Simulation summary

[r²SCAN] BaPdCuSi (space group R3m): cell length a = 4.254 Å, unit-cell parameter c = 17.00 Å, mass density = 6.273 g/cm^3, mean nearest-neighbour (NN) spacing = 2.665 Å, closest atom–atom distance = 2.488 Å
[PBEsol+SOC] sodium chromium fluoride (NaCrF₆) (space group No. 225): total magnetic moment per atom = 0.12 μB per atom
[PBEsol] BiSb₃S₆ (space group No. 11) (remark: doubtful): ε(0) = 75.3
[HSE06] thortveitite-type scandium pyrosilicate, zinc on the silicon site (Zn_Si), 1 in 8: cell length a = 6.651 Å, unit-cell edge length b = 8.502 Å, unit-cell parameter c = 4.701 Å, avg. dopant–NN distance (4 neighbors) = 1.943 Å, atomic volume change ΔΩ/Ω0 = 2.460 %